Computed values

Q: What does MACE-MPA-0 (machine-learned potential) give for Ni₂PdPt [Pmmm, #47]?
A: The lowest optical phonon at the zone centre (negative if imaginary) is 91.03 cm⁻¹.